Calculated properties

* P$_{2}$Pb$_{2}$O$_{7}$ in Fd-3m: SevenNet-0 (machine-learned potential) E$_{f}$ -1.10 eV/atom
* Co$_{4}$GeSi in Pmc2$_{1}$: DFT-PBEsol E$_{f}$ -0.38 eV/atom
* Pb$_{4}$Mn$_{4}$PAs$_{3}$ in Pmm2: DFT-r2SCAN (remark: doubtful: it includes the strain energy of another functional's geometry) E$_{f}$ -0.12 eV/atom
* 18H-silicon carbide in P3m1: DFT (LDA) E$_{f}$ -0.26 eV/atom [measured: SiC (cubic, F-43m): formation enthalpy -65 kJ/mol]
* tau-boride Ti$_{3}$Ni$_{20}$B$_{6}$: DFT-PBE E$_{f}$ -0.43 eV/atom
* Rb$_{6}$GaAlO$_{6}$ in Cm: DFT (LDA) (remark: doubtful: it includes the strain energy of another functional's geometry) E$_{f}$ -1.99 eV/atom
* Pt$_{3}$NiTe$_{4}$ in R3m: DFT-PBE (remark: doubtful: it includes the strain energy of another functional's geometry) E$_{f}$ -0.20 eV/atom
* PtGe$_{3}$Se$_{3}$Te in P4/mmm: PET-MAD-S 1.6 (machine-learned potential) E$_{f}$ -0.05 eV/atom